* wurtzite AlN (P63mc), Hf_Al-Ti_Al associate, charge +1, spin 1/2, about Cs symmetry, nucleus: Al with 4 N at 1.88 to 1.93 Å, 2.99 Å from the atom with the most spin: r²SCAN on HSE06 geometries ²⁷Al nuclear quadrupole coupling constant (NQCC) 4.13 MHz, Voronoi spin population of the atom 0.009 electrons